Formula, Symmetry, Case, Theory, Remark, Result
PbZrN2, R-3m, -, RPA@r2SCAN, -, heat of formation -0.7 eV atom⁻¹
SeS, P1, (001) plane strained biaxially by +3%, r2SCAN+D3(BJ), doubtful: it relaxed to a cell whose proportions differ from the given one's by over 8%, harmonic mean of the directional hole effective masses 0.650 m_e; strain energy 2.064 meV per atom; direction-averaged in-plane stress σip (positive for tension) 0.485 GPa